Computed values

Within HSE06, V_Ga in GaAs (gallium arsenide) (ground-state structure at each charge state q) is found to have a change in formation energy at a hydrostatic volume change of -1.5% (charge -2, Fermi level at the valence band top) of -99 meV, a change in formation energy at a hydrostatic volume change of +1.5% (charge -2, Fermi level at the valence band top) of 77 meV, a change in formation energy at +2% biaxial strain in the (001) plane in the most favourable orientation (charge -2, Fermi level at the valence band top) of -200 meV, a change in formation energy at -1% strain under uniaxial stress along [110] in the most favourable orientation (charge -2, Fermi level at the valence band top) of -184 meV and a change in formation energy at +1% strain under uniaxial stress along [110] in the most favourable orientation (charge -2, Fermi level at the valence band top) of -58 meV. Si on Ga's site next to a vacancy of In in InGaZnO4 in P2/m (with its cations ordered, in its lowest form at each charge) was studied in HSE06 (remark: not checked against measurements), where its change in formation energy at a hydrostatic volume change of -1.5% (charge -2, Fermi level at the valence band top) equals -54 meV, its change in formation energy at a hydrostatic volume change of +1.5% (charge -2, Fermi level at the valence band top) equals 38 meV, its change in formation energy at -2% biaxial strain in the (001) plane (charge -2, Fermi level at the valence band top) equals -288 meV, its change in formation energy at +2% biaxial strain in the (001) plane (charge -2, Fermi level at the valence band top) equals 36 meV, its change in formation energy at -1% strain under uniaxial stress along [100] (charge -2, Fermi level at the valence band top) equals -28 meV and its change in formation energy at +1% strain under uniaxial stress along [100] (charge -2, Fermi level at the valence band top) equals 11 meV. Sn_Ga-V_Ga in β-Ga2O3 (ground-state structure at each charge state q) was studied in HSE06 (remark: not checked against measurements), where its change in formation energy at a hydrostatic volume change of -1.5% (charge -2, Fermi level at the valence band top) equals 127 meV, its change in formation energy at a hydrostatic volume change of +1.5% (charge -2, Fermi level at the valence band top) equals -140 meV, its change in formation energy at -2% biaxial strain in the (001) plane (charge -2, Fermi level at the valence band top) equals -22 meV, its change in formation energy at +2% biaxial strain in the (001) plane (charge -2, Fermi level at the valence band top) equals -319 meV, its change in formation energy at -1% strain under uniaxial stress along [100] (charge -2, Fermi level at the valence band top) equals 87 meV and its change in formation energy at +1% strain under uniaxial stress along [100] (charge -2, Fermi level at the valence band top) equals -101 meV. Mg_Al in AlN (aluminum nitride) (ground-state structure at each charge state q) was studied in HSE06 (remark: not checked against measurements), where its change in formation energy at a hydrostatic volume change of -1.5% (charge -1, Fermi level at the valence band top) equals 98 meV, its change in formation energy at a hydrostatic volume change of +1.5% (charge -1, Fermi level at the valence band top) equals -100 meV, its change in formation energy at -2% biaxial strain in the (001) plane (charge -1, Fermi level at the valence band top) equals 400 meV, its change in formation energy at +2% biaxial strain in the (001) plane (charge -1, Fermi level at the valence band top) equals -431 meV, its change in formation energy at -1% strain under uniaxial stress along [100] (charge -1, Fermi level at the valence band top) equals 76 meV and its change in formation energy at +1% strain under uniaxial stress along [100] (charge -1, Fermi level at the valence band top) equals -79 meV. Within HSE06, Al_C-V_C in cubic diamond (C) (ground-state structure at each charge state q) is found to have a change in formation energy at a hydrostatic volume change of -1.5% (charge 0) of 212 meV, a change in formation energy at a hydrostatic volume change of +1.5% (charge 0) of -215 meV, a change in formation energy at -2% biaxial strain in the (001) plane in the most favourable orientation (charge 0) of 319 meV, a change in formation energy at +2% biaxial strain in the (001) plane in the most favourable orientation (charge 0) of -660 meV, a change in formation energy at -1% strain under uniaxial stress along [110] in the most favourable orientation (charge 0) of 15 meV and a change in formation energy at +1% strain under uniaxial stress along [110] in the most favourable orientation (charge 0) of -273 meV. Cu_Ga in CuAu-I ordered In0.5Ga0.5As (atomically ordered alloy, global-minimum geometry for each charge state q) was studied in HSE06 (remark: not checked against measurements), where its change in formation energy at a hydrostatic volume change of -1.5% (charge -2, Fermi level at the valence band top) equals -25 meV, its change in formation energy at a hydrostatic volume change of +1.5% (charge -2, Fermi level at the valence band top) equals 22 meV, its change in formation energy at -2% biaxial strain in the (001) plane (charge -2, Fermi level at the valence band top) equals -172 meV, its change in formation energy at -1% strain under uniaxial stress along [100] of the tetragonal cell (charge -2, Fermi level at the valence band top) equals -116 meV and its change in formation energy at +1% strain under uniaxial stress along [100] of the tetragonal cell (charge -2, Fermi level at the valence band top) equals -36 meV. Within HSE06, Ga_Si-F_i in Si (ground-state structure at each charge state q) is found to have a change in formation energy at a hydrostatic volume change of -1.5% (charge 0) of 157 meV, a change in formation energy at a hydrostatic volume change of +1.5% (charge 0) of -155 meV, a change in formation energy at -2% biaxial strain in the (001) plane in the most favourable orientation (charge 0) of 246 meV, a change in formation energy at +2% biaxial strain in the (001) plane in the most favourable orientation (charge 0) of -276 meV, a change in formation energy at -1% strain under uniaxial stress along [110] in the most favourable orientation (charge 0) of 21 meV and a change in formation energy at +1% strain under uniaxial stress along [110] in the most favourable orientation (charge 0) of -107 meV. Within HSE06, Cl_C-O_i in 4H-SiC (ground-state structure at each charge state q) (remark: not checked against measurements) is found to have a change in formation energy at a hydrostatic volume change of -1.5% (charge +3, Fermi level at the valence band top) of 444 meV, a change in formation energy at a hydrostatic volume change of +1.5% (charge +3, Fermi level at the valence band top) of -433 meV, a change in formation energy at -2% biaxial strain in the (001) plane (charge +3, Fermi level at the valence band top) of 1510 meV, a change in formation energy at +2% biaxial strain in the (001) plane (charge +3, Fermi level at the valence band top) of -946 meV, a change in formation energy at -1% strain under uniaxial stress along [100] in the most favourable orientation (charge +3, Fermi level at the valence band top) of 341 meV and a change in formation energy at +1% strain under uniaxial stress along [100] in the most favourable orientation (charge +3, Fermi level at the valence band top) of -196 meV.